DFT results

| Crystal | Symmetry | System | Functional | Remark | Result |
|---|---|---|---|---|---|
| LaYCN2O2 | P3m1 | - | SevenNet-0 (machine-learned potential) | - | Voigt–Reuss–Hill shear modulus 25.10 GPa; Hill Young's modulus E_H 69.92 GPa; elastic tensor component C11 147.8 GPa; elastic tensor component C12 81.41 GPa; elastic tensor component C13 82.41 GPa; elastic tensor component C33 199.2 GPa |
| tetragonal LaTeSe2O | P4/nmm | ε_biax = +0.75% in the (001) plane | MVS | - | mean density of states in a window of roughly ±0.2 eV centred on E_F 0.155 states/eV per atom |
| cubic Cr2Ru | Fd-3m | - | OFR2 | - | mean density of states in a window of roughly ±0.2 eV centred on E_F 0.769 states/eV per atom |
| orthorhombic TaNbAsO7F | Amm2 | - | AM05 | - | calculated E_g 0.00 eV |
| tetragonal BeZrIrAl | P-42m | - | r2SCAN meta-GGA | - | power reflection coefficient at 589 nm 48.22 %; n(589 nm) 4.251; 589 nm extinction coefficient 2.295; n(193 nm) 1.733; 193 nm extinction coefficient 2.599 |
| trigonal Mo2STe3 | P3m1 | ε_biax = +1% in the (0001) plane | rev-vdW-DF2 | - | cell volume per atom 23.8 A^3/atom |
| monoclinic In5Ga3As8 | C2/m | - | DFT (PBEsol) | doubtful | mean density of states in a window of roughly ±0.4 eV centred on E_F 0.490 states/eV per atom |
| orthorhombic Ti6Nb3FeCo2 | Cmmm | - | DFT (PBEsol) | - | E_f -0.19 eV per atom |
| monoclinic Y2C3N6 | C2/m | -1% uniaxial deformation along [010] | r2SCAN meta-GGA | - | calculated E_g 2.73 eV |
| monoclinic Cd3Zn3SeTe5 | P2/m | pressure: 3 GPa | CHGNet 0.3.0 (machine-learned potential) | - | cell volume per atom 25.0 A^3/atom |
| rhombohedral MnFe3Pb4 | R3 | - | TM | doubtful: it includes the strain energy of another functional's geometry | E_f 0.52 eV per atom |
| orthorhombic Ga2AlSb2P | Imm2 | - | PET-MAD-S 1.6 (machine-learned potential) | - | wavenumber of the lowest-lying optical phonon at the Brillouin zone centre (negative if imaginary) 65.20 cm-1 |